Computed values

Compound & Space group & Case & Theory & Remark & Result \\
\hline
monoclinic ZrO2 & P21/c & Sr on Zr's site, net spin 2 μB at charge +2 and 1 μB at charge +1, in a metastable form at charge +1 & DD-r2SCAN & the same atoms are lower as another defect; the host also self-traps holes; such values missed their lab check & optical ionization energy (vertical) for hole detrapping from charge +2 2.22 eV \\
aqueous [Pb(C6H5O2)(H2O)2]⁺ & - & distorted seesaw, singlet, ligand bound by 1 phenolic O and 1 phenolic OH, protonated at coordinated phenolic O; ligand, in any protonation state: catecholate & B3LYP-D4/C-PCM with no outer waters & - & O-H bond distance (most positive H) 0.971 Å; ZPE correction 378.9 kJ mol⁻¹; coordination number of Pb 4 \\
extra W atom in porous OSG (SiCOH) with CH3:Si = 2:3 & - & mean over cells' lowest sites & PBEsol on r2SCAN geometries & not checked against measurements; the glass is a bond-switching model; this method may prefer other sites & donor level (+/0) above Ev 2.22 eV \\
a-In–Ga–Zn–O with cation ratio In:Ga:Zn = 3:2:1 & - & In atom (bonded to 6 O; to 5 O without the defect; 3.72 Å from the defect) at an O vacancy holding one H (charge -1; as H on metal; the missing O was bonded to 1 In, 2 Ga and 1 Zn; nearest metals Ga at 1.8 Å, In at 1.9 Å, Ga at 2.3 Å, Zn at 2.3 Å and Ga at 3.5 Å) & r²SCAN & such values missed their lab check, which had only other elements; a learned potential made the glass; metals trap two of the electrons, and in HSE06 such forms are almost never as stable as charge +1 & ¹¹⁵In NMR quadrupolar coupling parameter C_Q 314 MHz; quadrupole asymmetry parameter η 0.84 \\
O_i near the a-Al2O3/a-In3GaZn2O8 interface & - & 2.3 Å into the amorphous Al2O3 from interface 1, bonded to 2 O at charge +2, bonded to 1 Al + 1 In + 1 Zn at charge -2, Fermi level at the VBM of amorphous In3GaZn2O8, against O2 molecules & HSE & one site in one model; its depth differs with its charge; not checked against measurements & E_f (q = +1) 0.43 eV; E_f (q = -1) 3.43 eV; E_f (q = -2) 5.28 eV \\
Ti2CN & I41/amd & Zn migration by the vacancy mechanism, an ordered alloy, on Ti's site, paired with a vacancy of Ti & optB86b-vdW on r2SCAN geometries & not checked against measurements; activation energies built on it missed their lab check & activation energy for migration in three dimensions 3.87 eV; energy of the highest solute–vacancy exchange transition state above the lowest-energy solute–vacancy pair 1.03 eV \\
Rh(cod)Cp adsorbed on Rh(211) precovered with 7.9 NH per nm² & - & 1.78 nm² cell, cod: 1,5-cyclooctadiene & RPBE//rev-vdW-DF2 & the same calculation in rev-vdW-DF2 missed its lab check on clean surfaces; it binds differently on the clean surface & weakening of adsorption relative to the clean surface (positive if weaker) 0.32 eV \\
3C-SiC & F-43m & Mn on Si's site, 3C polytype, charge -1, spin 2, about Cs symmetry, nucleus: Si with 4 C at 1.86 to 1.90 Å, 3.07 Å from the atom with the most spin, mean of 4 alike, the higher in isotropic coupling's size of 2 such & PBEsol on HSE06 geometries & - & Voronoi spin population of the atom 0.023 electrons \\
balanced reaction WO2Cl2(g) + 3 HCOOH(g) ⟶ W(s) + 2 H2O(g) + 2 HCl(g) + 3 CO2(g) & - & - & optB88-vdW//rev-vdW-DF2 & this method missed its lab check, putting depositions too far uphill & reaction energy (electronic) 1.05 eV; free energy change of the reaction at 200 °C, 1 bar of each gas -0.87 eV; free energy change of the reaction at 300 °C, 1 bar of each gas -1.23 eV; free energy change of the reaction at 400 °C, 1 bar of each gas -1.59 eV \\
amorphous form of In2O3 & - & In atom (bonded to 4 O; to 5 O without the defect; 2.51 Å from the defect) at an O vacancy (charge +2; the missing O was bonded to 4 In; nearest metals In at 2.3 Å, In at 2.5 Å, In at 2.5 Å, In at 2.7 Å and In at 3.7 Å) & LAK on r2SCAN geometries & such values missed their lab check, which had only other elements; a learned potential made the glass & ¹¹⁵In NMR quadrupolar coupling parameter C_Q -185 MHz \\
an extra Ir atom in amorphous MgAl2O4 & - & charge +3, mean over cells' lowest sites & r²SCAN & this method missed its lab check; a learned potential made the glass & shortest interatomic distance from Ir 2.03 Å \\
a Si dangling bond (backed by two Si and one O) near the interface of SiO2 on Si(001) & - & 1.2 Å into the Si from interface 1, total charge 0, reaction: Si• + HF → Si-F + H & RPBE & one path at one site in one model; not checked against measurements & ΔE(∞), reactants and products each at infinite separation 0.00 eV \\
NbSi2 (niobium disilicide) & P6222, no. 180 & substitutional cobalt impurity at the silicon site & PBEsol on r2SCAN geometries & not checked against measurements & defect formation energy of dissolved Co, chemical potentials fixed by bulk Co and bulk Si 1.59 eV \\
AlH2* → AlH* + H* over the clean Al-terminated D023-ZrAl3(110) surface & - & - & harmonic transition-state theory on optB88-vdW//rev-vdW-DF2 & the same calculation in rev-vdW-DF2 missed its lab check on barriers & log10 of the forward rate constant in s⁻¹ at 200 °C 10.9; log10 of the forward rate constant in s⁻¹ at 300 °C 11.4; log10 of the forward rate constant in s⁻¹ at 400 °C 11.7; lg(k_rev/s⁻¹) at 300 °C, site-normalised, unit coverages 11.6 \\
(101) surface of α-cristobalite SiO2 bearing 2.4 trimethylsiloxy and 2.4 OH groups per square nanometer & - & C atom (in a molecule with no bond to the surface; bonded to 3 H and C; C-C 1.53 Å) of intact adsorbed 2,2,6,6-tetramethyl-3,5-heptanedione (enol), coverage 0.61 per nm² & r2SCAN ΔSCF on r2SCAN+rVV10 geometries & its lab check passed, but had no case like this; one of several forms of this termination & binding energy Eb of the carbon 1s level with respect to the vacuum level of the surface without adsorbates (calibrated to one measured line) 289.48 eV \\
amorphous form of InGaZnO4 & - & Ga atom (bonded to 4 O; 3.35 Å from the defect) at interstitial H (charge +1; as a hydroxyl; nearest metals Ga at 2.5 Å, Ga at 2.5 Å, In at 2.8 Å, In at 2.8 Å and Ga at 3.2 Å) & r²SCAN & such values missed their lab check; a learned potential made the glass; includes a lasting rearrangement of the glass & C_Q(⁷¹Ga) 27.8 MHz; quadrupole asymmetry parameter η 0.66 \\
H2* + Cl* → HCl* + H* at the (111) facet of NiSi terminated by both Ni and Si, with 6.9 Cl per nm² already preadsorbed & - & 1.16 nm² cell & rev-vdW-DF2 & not checked against measurements; the layer rearranges into a higher form than its reference, and a lower one may exist & energy of reaction with all species adsorbed separately 0.55 eV \\
O_i near the m-HfO2(001)/a-SiO2 interface & - & 0.3 Å into the monoclinic HfO2 from interface 2, bonded to 2 Si at charge +2, bonded to 2 Si at charge -2 & HSE & one site in one model; the defect moves or rebonds away from this site; its depth differs with its charge; this method missed its lab check & Et − Ev (+1/0), a-SiO2 2.08 eV; (+1/0) charge transition level below the CBM of amorphous SiO2 5.39 eV \\
the transition state of the gas-phase protolysis SiH2Cl2 + CH3C(O)OH → SiHCl2OC(CH3)(O) + H2 & - & singlet path & ωB97X-D3(BJ) & - & length of the forming H–H bond 1.00 Å; H-H Mayer bond order (forming bond) 0.42 \\
a-In–Ga–Zn–O with cation ratio In:Ga:Zn = 1:4:1 & - & O atom (bonded to 2 In and 1 Ga; 3.71 Å from the defect) at interstitial H (charge +1; as a hydroxyl; nearest metals Ga at 2.3 Å, Ga at 2.6 Å, In at 2.7 Å, Zn at 3.0 Å and Ga at 3.2 Å) & LAK on r2SCAN geometries & such values missed their lab check; a learned potential made the glass & C_Q (e²qQ/h) of ¹⁷O 4.38 MHz \\
GaN (10-10) slab with every top Ga bonded to one OH and every top N to one H, after swapping 6.1 OH/nm² for Br & - & 0.99 nm² cell & r2SCAN+rVV10 & - & broken backbonds per supercell 0 \\
wurtzite ZnO with Ge on 4.17% of the cation sites and compensating vacancies on 4.17% of the cation sites & - & stress-free, one quasi-random Zn44Ge2O48 cell, uniform polarization reversal through the layered hexagonal structure & LDA & not checked against measurements & ferroelectric switching barrier 89.9 meV per formula unit; energy of the switched state relative to the initial state, with the dopant sites unchanged 0.0 meV per formula unit; spontaneous polarisation along c, taken as half the switched charge 87.3 μC cm⁻² \\
the reaction CF* → C* + F* on Ir(100) & - & - & optB88-vdW//rev-vdW-DF2 & the same calculation in rev-vdW-DF2 missed its lab check & activation energy from the adsorbed reactant 1.28 eV \\
a-In–Ga–Zn–O with cation ratio In:Ga:Zn = 2:3:1 & - & Ga atom (bonded to 5 O; 4.00 Å from the defect) at an O vacancy (charge 0; the missing O was bonded to 1 In, 1 Ga and 1 Zn; nearest metals In at 1.8 Å, Ga at 2.0 Å, Zn at 2.2 Å, In at 3.3 Å and In at 3.5 Å) & LAK on r2SCAN geometries & such values missed their lab check; a learned potential made the glass; includes a lasting rearrangement of the glass; the sign means little, as η is near 1 & C_Q(⁷¹Ga) -16.3 MHz \\